Computed values

Hf3Ni2Ge4 (C2/m); r2SCAN+rVV10; atomic volume: 15.9 Å³/atom
monoclinic Ca4HgMnO6 (No. 12); PBEsol+SOC; highest spin moment of any atom: 4.325 μB; largest magnitude of the atomic orbital moment μ_L: 0.002 μB